DFT results

[r²SCAN] tetragonal Li₂CaMgN₂ (space group I-42d, No. 122): E_form = -0.7 eV per atom
[r²SCAN] MnFeCo3 (space group Cm): net magnetization = 2.4 μB per atom